DFT results

polar orthorhombic (Pca21) ZrO$_2$ with S on 3.12% of the anion sites, Zr$_{32}$O$_{62}$S$_2$ cell at zero stress, most favorable ferroelectric switching path found without constraints in 32 formula units | r²SCAN+rVV10 | volume per cation at the transition state: 34.44 Å³ | calculated E$_g$ (at the transition state): 3.00 eV
α-cristobalite SiO$_2$(101) with 4.9 Si-H per nm² and adsorbed PH$_3$, coverage 0.61 × 10¹⁴ cm⁻², molecular state | RPBE-D3//r²SCAN+rVV10 (remark: not checked against measurements) | binding energy to the surface (negative if bound): -0.19 eV
monoclinic HfO2 (P21/c), Al on Hf's site next to interstitial Li, charge +1, spin 1/2, about C1 symmetry, nucleus: O with 1 Al at 1.90 Å, 1 Li at 1.92 Å, 1 O at 2.17 Å and 2 Hf at 2.20 to 2.74 Å, with the most spin | PBEsol on HSE06 geometries | ¹⁷O hyperfine coupling (A$_{xx}$ + A$_{yy}$ + A$_{zz}$)/3: -37.2 MHz | anisotropic part b of the ¹⁷O hyperfine interaction (A∥ = a$_{iso}$ + 2b): -70.7 MHz | ¹⁷O quadrupolar coupling constant C$_Q$: -7.17 MHz | Voronoi atomic spin population ρ: 0.459 electrons
monoclinic ZrO$_2$ (P21/c) alloyed with Ge and Ce at 3.12% and 3.12% of the metal sites, respectively, fully relaxed, single Zr$_{30}$GeCeO$_{64}$ SQS | HSE06 | orientationally averaged static dielectric constant, clamped cell: 19.6 | lowest eigenvalue of the clamped static dielectric tensor: 16.9 | middle principal static relative permittivity at fixed strain: 20.1 | highest principal component of the static clamped-strain permittivity: 21.9
hexagonal La$_2$O$_3$, F$_{\mathrm{O}}$-Ge$_{\mathrm{La}}$ complex, lowest-energy structure taken separately for each charge | DD-r²SCAN (remark: its two charges lie on unlike sites or axes; not checked against measurements) | (+2/0) transition level above the valence band: 3.89 eV | pressure coefficient of the (+2/0) charge transition level with respect to the valence band edge: 10 meV/GPa | rate of change with pressure of E$_C$ − E$_T$ for the (+2/0) level: -7 meV/GPa
shorted ferroelectric capacitor with P4mm PbTiO$_3$(001) meeting the terminal Ru plane of RuAl(001) at both interfaces, film of 16 cation layers, bottom termination TiO$_2$, top termination PbO, CsCl-structure RuAl electrodes matched to the film lattice, ideal abrupt interfaces, single-domain | PBEsol on r²SCAN+rVV10 geometries (remark: not checked against measurements; the electrode is strained by up to 8.0%; carriers spilled into the film in r2SCAN+rVV10, so barriers and fields reflect a pinned band edge, not the interface; such voltages were far off in lab checks, mostly with the wrong sign) | V$_{built}$-in (top-electrode minus bottom-electrode electron barrier, zero electric displacement): 0.18 V
the reaction Si3H8* + Br* → SiH3SiH2SiH2* + HBr* on Si-terminated Mo3Si(110) precovered with 7.4 Br per nm², 1.35 nm² cell | harmonic transition-state theory on rev-vdW-DF2 (remark: this method missed its lab check on clean surfaces' barriers; the barrier may be too high, as the path starts above the reactants' lowest state; the layer rearranges into a higher form than its reference, and a lower one may exist) | log10 of the backward rate constant in site⁻¹ s⁻¹ at 300 °C and unit coverages: -3.6
wurtzite GaN (P63mc), S on N's site next to a vacancy of Ga, charge +1, spin 3/2, about C3v symmetry, nucleus: Ga with 4 N at 1.94 to 1.98 Å, 4.95 Å from the atom with the most spin | PBEsol on HSE06 geometries (remark: the ground state is unsure; the isotropic part lacks core polarization) | isotropic hyperfine parameter a(⁶⁹Ga): -3.06 MHz | anisotropic part (A∥ − a$_{iso}$)/2 of the ⁶⁹Ga hyperfine interaction: 0.11 MHz
gas-phase dissociative ionization e⁻ + Si(NMe2)(OEt) → Si(OEt) + NMe2⁺ (rearranged) + 2 e⁻ | ωB97M-V//ωB97X-D3(BJ) (remark: not checked against measurements) | thermochemical threshold at 0 K: 9.75 eV
amorphous multicomponent oxide with In, Ga and Zn cations in a mole ratio of 3:1:1, H atom (neighbours Ga at 1.58 Å (which has 4 O); nearest O at 2.53 and 2.60 Å; H at 1.77 Å) at an O vacancy holding two H (charge +2; as one H on metal and a hydroxyl; the missing O was bonded to 1 In and 2 Ga; nearest metals Ga at 1.9 Å, Ga at 2.2 Å, In at 2.8 Å, In at 3.4 Å and In at 3.5 Å) | LAK on r²SCAN geometries (remark: such values missed their lab check, which had only other elements; a learned potential made the glass) | ²H C_Q: 0.075 MHz | EFG asymmetry parameter η: 0.05
4H-SiC, Cl$_{\mathrm{C}}$-F$_{\mathrm{i}}$ complex, 4H, charge state +1, S = 1/2, C(h) site, approx. C1 symmetry | r²SCAN on HSE06 geometries | combined contribution of all carbon atoms to the net spin magnetisation: 0.25 electrons | combined contribution of all chlorine atoms to the net spin magnetisation: 0.02 electrons | combined contribution of all fluorine atoms to the net spin magnetisation: 0.01 electrons | combined contribution of all silicon atoms to the net spin magnetisation: 0.73 electrons
beta-Si3N4 (P63/m), B on Si's site next to Ti on Si's site, in its lowest form at each charge | r2SCAN (remark: the pair may not be bound; not checked against measurements) | (−1/−2) double acceptor level above the valence band: 3.66 eV | pressure coefficient of the (-1/-2) charge transition level with respect to the valence band edge: 18 meV/GPa | rate of change with pressure of E$_C$ − E$_T$ for the (-1/-2) level: -4 meV/GPa